## orthorhombic As1 Nb1 P1 Ta1 in No. 44
PBE results
mean density of states in a window of roughly ±0.2 eV centred on EF: 0.170 states/eV per atom
mean Fermi velocity ⟨vF⟩: 3.362 10⁵ m/s

## monoclinic Cl6 Ge1 Zn1 in No. 5, nanosheet, 2 layers
r2SCAN+rVV10 results
ionisation energy: 8.0 eV

## (100)-oriented tetragonal Cd2 Te3 Zn1 surface in No. 119, 9.1 Å film
HSE06@PBE results
computed minimum direct band gap: 2.092 eV

## hexagonal Hf3 N8 Nb4 Zr1 in No. 187
r2SCAN results
mean density of states in a window of roughly ±0.4 eV centred on EF: 0.356 states/eV per atom